- amorphous InGaZnO4 of low density (5.24 g/cm³), In atom (neighbours O at 2.07, 2.09, 2.20, 2.22 and 2.32 Å; nearest metal Zn at 2.82 Å; 5.71 Å from the defect) at an O vacancy holding one H (charge 0; as H on metal; the missing O was bonded to 1 In, 1 Ga and 1 Zn; nearest metals Zn at 2.1 Å, Ga at 2.2 Å, In at 2.3 Å, Zn at 2.8 Å and In at 3.0 Å): HSE06 on r2SCAN geometries (remark: a learned potential made the glass; this form is never the stable one in HSE06) s contribution to the local spin moment in the PAW sphere 0.002 electrons, n_p↑ − n_p↓ within the atomic PAW sphere 0.000 electrons, d contribution to the atomic spin moment inside the PAW sphere 0.000 electrons
- amorphous In-Zn oxide (In:Zn = 1:3), In atom (neighbours O at 2.16, 2.18, 2.19, 2.20, 2.24 and 2.45 Å; nearest metal Zn at 2.96 Å; 4.02 Å from the defect) at an O vacancy (charge +1; the missing O was bonded to 1 In and 3 Zn; nearest metals Zn at 1.6 Å, In at 2.1 Å, Zn at 2.1 Å, Zn at 2.5 Å and Zn at 3.1 Å): DFT (r2SCAN) (remark: a learned potential made the glass; it may ionize in a larger cell; this form is never the stable one in HSE06) s contribution to the local spin moment in the PAW sphere 0.004 electrons, n_p↑ − n_p↓ within the atomic PAW sphere 0.000 electrons, d contribution to the atomic spin moment inside the PAW sphere 0.000 electrons
- In-Ga-Zn oxide (amorphous, 2:1:3 metal atomic ratio), O atom (neighbours Zn at 2.02 Å (which has 4 O), In at 2.21 Å (5 O), In at 2.21 Å (4 O), In at 2.23 Å (6 O); 3.27 Å from the defect) at an O vacancy (charge +1; the missing O was bonded to 2 In and 2 Zn; nearest metals Zn at 2.0 Å, In at 2.0 Å, In at 2.4 Å, Zn at 2.8 Å and In at 3.4 Å): HSE06 on r2SCAN geometries (remark: a learned potential made the glass; it may ionize in a larger cell; this form is never the stable one in HSE06) s contribution to the local spin moment in the PAW sphere 0.012 electrons, n_p↑ − n_p↓ within the atomic PAW sphere 0.054 electrons
- a-GaZnO (Ga:Zn = 5:1), O atom (neighbours Ga at 1.84 Å (which has 4 O), Ga at 1.87 Å (2 O), Ga at 1.89 Å (4 O); 2.82 Å from the defect) at an O vacancy holding one H (charge 0; as H on metal; the missing O was bonded to 3 Ga; nearest metals Ga at 1.6 Å, Ga at 1.8 Å, Ga at 2.3 Å, Ga at 3.4 Å and Ga at 3.5 Å): HSE06 on r2SCAN geometries (remark: a learned potential made the glass; this form is never the stable one in HSE06) s contribution to the local spin moment in the PAW sphere 0.005 electrons, n_p↑ − n_p↓ within the atomic PAW sphere 0.029 electrons